Compound & Symmetry & Functional & Remark & Mixing energy relative to GaInSbAs and GaAlSbAs in the Pmm2 structure [meV atom⁻¹] \\
\hline
Ga3AlIn2Sb3As3 & P1 & HSE06 hybrid DFT & doubtful: it includes the strain energy of another functional's geometry & 1.130 \\